Computed values

With r2SCAN, we obtain for a Sc-for-Hf substitution next to an Y-for-Hf substitution in monoclinic hafnium dioxide [No. 14] (net charge 0 e) (remark: such values missed their lab check) an initial-state O 1s core-level binding energy shift relative to the pristine crystal for an atom 1.4 Å from the defect center of -0.36 eV, an initial-state O 1s core-level binding energy shift relative to the pristine crystal for an atom 1.5 Å from the defect center of -0.01 eV, an initial-state O 1s core-level binding energy shift relative to the pristine crystal for an atom 2.3 Å from the defect center of 2.42 eV, an initial-state O 1s core-level binding energy shift relative to the pristine crystal for an atom 2.8 Å from the defect center of 2.65 eV, an initial-state O 1s core-level binding energy shift relative to the pristine crystal for an atom 2.9 Å from the defect center of -0.17 eV and an initial-state O 1s BE shift vs. pristine bulk (one atom at 3.0 Å from the defect center, lower-valued of 2 distinct environments there) of -0.36 eV.

Calculations on As on the Ga site next to a vacant Ga site in zincblende gallium(III) arsenide (charge 0, spin 1/2, about C1 symmetry, nucleus: As with 4 Ga at 2.45 to 2.47 Å, 4.05 Å from the atom with the most spin) with r2SCAN on HSE06 geometries (remark: probably depends on the cell's size) yield a net unpaired spin inside the atomic Voronoi polyhedron of 0.040 electrons.

With r2SCAN+rVV10, we obtain for a top Hf atom (originally bonded to 6 F; already out on the surface, 6.3 Å from its lattice site) carrying 3 Cl (the surface has 3 F fewer) on fluorinated monoclinic HfO2(-111), with 18.3 F per nm² (in a rebuilt form of the surface, 1.31 nm² cell) (remark: the surface has many rebuilt forms, and lower ones may exist; the surface is metastable, as it has a lower form) an atomic charge of Hf from Bader analysis of 2.60 e, a summed ligand Bader charge of -1.81 e, an outward atomic displacement of Hf of 0.01 Å, a d_min(Hf–surface) of 2.17 Å and a number of remaining Hf–surface bonds of 3.

With r2SCAN+rVV10//rev-vdW-DF2, we obtain for the reaction of adsorbed H2 with adsorbed Br to give adsorbed HBr and adsorbed H on the Si-terminated (110) surface of Mo5Si3 (remark: not checked against measurements) a surface reaction energy ΔE, each adsorbate in its own cell of 1.00 eV.